DFT results

monoclinic Ag5Zn2Ga4 (100) (C2/m), 9.2 Å thick film by PBEsol → density of states within about 0.2 eV of the Fermi energy 0.393 states/eV per atom
tetragonal Y2Pd2Au (100) (P4/mbm), 3.7 Å thick film by HSE06 (remark: doubtful) → density of states within about 0.2 eV of the Fermi energy 0.678 states/eV per atom
Pt4AgCu5, thin film exposing the (101) face, film thickness ca. 8 Å, Miller indices {501} referred to the underlying tetragonal lattice by PBEsol → density of states within about 0.2 eV of the Fermi energy 0.804 states/eV per atom
trigonal ScRu3Sn2 (10-10) (P-3m1), 7.8 Å thick film by HSE06 → density of states within about 0.2 eV of the Fermi energy 0.420 states/eV per atom
ZrNiSi2 (Cmcm), (001) surface, 3.8 Å film by r2SCAN → density of states within about 0.2 eV of the Fermi energy 0.606 states/eV per atom
monoclinic SnTiNb2S8 (Cm), 2D sheet, 1-layer slab by HSE06+D3(BJ) → density of states within about 0.2 eV of the Fermi energy 0.258 states/eV per atom
TiFeIrGa (F-43m), (110) surface, 10.5 Å film by LDA → density of states within about 0.2 eV of the Fermi energy 0.674 states/eV per atom, near-EF spin polarization -44.77 %, largest local magnetic moment (spin contribution) 1.936 μB
rhombohedral TaCoNiSi3 (11-20) (R3m), 3.9 Å thick film by HSE12s → density of states within about 0.2 eV of the Fermi energy 0.371 states/eV per atom
trigonal Sm2O2S (P-3m1) by PBEsol → density of states within about 0.2 eV of the Fermi energy 2.988 states/eV per atom, near-EF spin polarization 100 %, largest local magnetic moment (spin contribution) 4.980 μB
HfZr3NbN5 (I4mm) by LDA (remark: doubtful) → density of states within about 0.2 eV of the Fermi energy 0.345 states/eV per atom
tetragonal Nb2Se (P4/nmm), 2D sheet, 2 ML by r2SCAN → density of states within about 0.2 eV of the Fermi energy 0.586 states/eV per atom
WRu5, thin film exposing the (10-10) face, thickness ≈ 8 Å, indexed as {11-20} in the underlying hexagonal cell, Cu substituted for the outermost Ru by PBEsol → density of states within about 0.2 eV of the Fermi energy 0.936 states/eV per atom
hexagonal HfMo2N3 (10-10) (P6322), 4.3 Å thick film by PBEsol → density of states within about 0.2 eV of the Fermi energy 0.648 states/eV per atom
rhombohedral RuNi2Cu2 (0001) (R-3m), 10.2 Å thick film by r2SCAN+rVV10 → density of states within about 0.2 eV of the Fermi energy 0.783 states/eV per atom
tetragonal WMoAl2 (110) (P4mm), 6.8 Å thick film by HSE03+SOC → density of states within about 0.2 eV of the Fermi energy 0.558 states/eV per atom
Pd3Ge4 (R-3m), (11-20) surface, 3.9 Å film by HSE06 (remark: doubtful) → density of states within about 0.2 eV of the Fermi energy 0.331 states/eV per atom
hexagonal Sc6MnAs2 (P-62m) by r2SCAN+rVV10 → density of states within about 0.2 eV of the Fermi energy 0.657 states/eV per atom
rhombohedral V3Cr3Ge2 (10-10) (R32), 7.5 Å thick film by HSEsol → density of states within about 0.2 eV of the Fermi energy 0.446 states/eV per atom
tetragonal CuSn4 (101) (P4/nbm), 6.4 Å thick film by r2SCAN → density of states within about 0.2 eV of the Fermi energy 0.423 states/eV per atom
tetragonal La4InTe3 (100) (I4/mmm), 16.0 Å thick film by r2SCAN+SOC → density of states within about 0.2 eV of the Fermi energy 0.424 states/eV per atom
cubic ZrAgZn2 (110) (Fm-3m), 4.5 Å thick film by r2SCAN+SOC → density of states within about 0.2 eV of the Fermi energy 0.608 states/eV per atom
Co4Pt5Ni (P4/mmm), (110) surface, 7.5 Å film by HSE06 (remark: doubtful: the cells may be in different spin or electronic states, so their differences needn't come from the stated change) → density of states within about 0.2 eV of the Fermi energy 0.341 states/eV per atom, near-EF spin polarization -32.64 %, largest local magnetic moment (spin contribution) 2.540 μB
monoclinic In5Sn2Bi4 (100) (P2/m), 8.3 Å thick film by PBEsol → density of states within about 0.2 eV of the Fermi energy 0.492 states/eV per atom
FeAlGe (P4/nmm), (001) surface, 5.5 Å film by r2SCAN+rVV10 → density of states within about 0.2 eV of the Fermi energy 0.738 states/eV per atom
tetragonal IrRh2Pt (110) (P4/mmm), 5.7 Å thick film by r2SCAN → density of states within about 0.2 eV of the Fermi energy 1.380 states/eV per atom
orthorhombic ZrMoSi (001) (Pnma), 8.2 Å thick film by optB88-vdW → density of states within about 0.2 eV of the Fermi energy 0.704 states/eV per atom
tetragonal HfTiCu3 (P4/nmm) by PBEsol → density of states within about 0.2 eV of the Fermi energy 0.515 states/eV per atom, shear modulus (VRH average) 55.88 GPa, VRH-averaged elastic modulus E 149.0 GPa, elastic stiffness constant C11 176.2 GPa, elastic stiffness constant C12 139.2 GPa, elastic stiffness constant C13 123.2 GPa
hexagonal NbRuGe (11-20) (P-6m2), 10.6 Å thick film by HSE12 → density of states within about 0.2 eV of the Fermi energy 0.506 states/eV per atom
tetragonal Cr4Ga (110) (I4/m), 9.0 Å thick film by HSE06 → density of states within about 0.2 eV of the Fermi energy 0.287 states/eV per atom
Hf2ZrTaSi2 (Fmm2), (110) surface, 6.7 Å film by r2SCAN → density of states within about 0.2 eV of the Fermi energy 0.810 states/eV per atom
tetragonal PdNiCu4 (P4/mmm) by BEEF-vdW → density of states within about 0.2 eV of the Fermi energy 0.450 states/eV per atom
orthorhombic Pu2Pt (001) (Pnma), 9.2 Å thick film by optPBE-vdW → density of states within about 0.2 eV of the Fermi energy 4.089 states/eV per atom, near-EF spin polarization 89.39 %, largest local magnetic moment (spin contribution) 5.550 μB